wurtzite AlN, complex formed by Sc at the Al position and a missing Al atom, charge -1, spin 1, about Cs symmetry, nucleus: N with 4 Al at 1.88 to 1.90 Å, 2.9 Å from the atom with the most spin, mean of 2 alike | r2SCAN on HSE06 geometries (remark: in a test radical the isotropic part was over 25% off the all-electron value) | isotropic ¹⁴N hyperfine coupling a 2.19 MHz | axial ¹⁴N hyperfine coupling b (A∥ = a + 2b) 1.13 MHz